Q: What does r2SCAN+rVV10 give for CsLiWSe4 [I-4]?
A: The mean atomic volume is 31 Å3/atom.

Task: estimate the DFT (r2SCAN) result for Mn4CoSb2 [I4/mcm].
Answer: crystal density 6.98 g/cm³, cohesion energy 3.38 eV per atom and D(E_F) 0.279 per eV per atom

Task: estimate the DFT (r2SCAN) result for lanthanum orthotellurate [P212121].
Answer: electron self-trapping energy 0.84 eV, self-trapped electron level depth 2.33 eV and energy gain from electron self-localization on a metal or metalloid atom 0.84 eV

Q: What does DFT (r2SCAN) give for CsSbSe2 [C2/c]?
A: The magnetic moment per atom is 0.0 Bohr magnetons per atom.